DFT results

## trigonal BaSrI$_3$ (P3m1)
r²SCAN+rVV10 results
net moment: 0.00 μB/atom

## C4HNBr3 (P-1)
r²SCAN+D4 results
net moment: 0.00 μB/atom

## triclinic (CH$_5$N)(C$_2$N$_2$S$_4$) (P1)
r²SCAN+D4 results
net moment: 0.00 μB/atom

## orthorhombic chromium sulfide chloride (CrSCl) (Pmma)
r²SCAN+rVV10 results
net moment: 0.00 μB/atom

## La7Ni3 (P63mc)
DFT-r2SCAN results
net moment: 0.00 μB/atom

## α-lead fluoride
DFT-HSE06 results
net moment: 0.00 μB/atom

## orthorhombic Ca$_2$ZnSb$_2$ (Ibam)
DFT-PBE results
net moment: 0.00 μB/atom

## orthorhombic cobalt monoboride (CoB) (Pnma)
DFT-PBEsol results
net moment: 0.00 μB/atom